DFT results

DFT-r2SCAN predicts that Ba2AmB2O6 (C2/m, no. 12) has an enthalpy of formation of -2.95 eV/atom.
DFT-r2SCAN predicts that Nb2SrKO6F (Immm, no. 71) has an enthalpy of formation of -3.12 eV/atom.